rhombohedral CdZrH6 (#166) by DFT-PBE => density of states within about 0.2 eV of the Fermi energy 0.146 states/eV per atom
W4GaS8 (F-43m), +1.5% biaxial strain in the (001) plane by DFT-PBE => theoretical density 7.357 g/cm3, avg. NN distance rNN 2.354 Å, shortest S–X distance (X in the first shell) 2.342 Å, maximum first-shell bond length around sulfur 2.626 Å, strain component in the direction normal to (001) -1.463 %
InGaO3 (R3c), +1.8% shear strain between [1-100] and [11-20] by PET-OMAD-S (machine-learned potential) => E(ε) − E(0) 0.937 meV per atom, shear stress σs 1.455 GPa
NbReS2Se2 (P3m1) by PBE+D3(BJ) => E_form -0.64 eV/atom